- alpha-quartz SiO2 (space group No. 154), substitutional iron on the silicon site (Fe_{Si}), charge +1, spin 3/2, about C2 symmetry, nucleus: O with 2 Si at 1.60 to 1.63 Å, 3.5 Å from the atom with the most spin, mean of 2 alike: r2SCAN on HSE06 geometries (remark: in a test radical the isotropic part was over 25% off the all-electron value) ¹⁷O A_iso -1.26 MHz, axial component of the ¹⁷O hyperfine tensor, (A∥ − A_iso)/2 -0.42 MHz
- monoclinic HfO2 (space group No. 14), molybdenum interstitial (Mo_{i}), charge +2, spin 1, about Ci symmetry, nucleus: O with 1 Mo at 2.08 Å and 3 Hf at 2.10 to 2.22 Å, 2.08 Å from the atom with the most spin, mean of 2 alike: HSE06 (remark: the ground state is unsure) ¹⁷O A_iso -1.01 MHz, axial component of the ¹⁷O hyperfine tensor, (A∥ − A_iso)/2 -3.49 MHz, ¹⁷O quadrupole coupling constant -1.75 MHz, η_Q 0.53, ∫(ρ↑ − ρ↓) dV over the atom's Voronoi cell 0.062 electrons, N_p↑ − N_p↓ in the atom's PAW sphere 0.025 electrons